Compound, Space group, Case, Functional, Work function [eV]
trigonal ScHf2N3(10-10) slab, "P-3m1, #164", 11.0 Å thick, hybrid DFT (HSE06), 4.23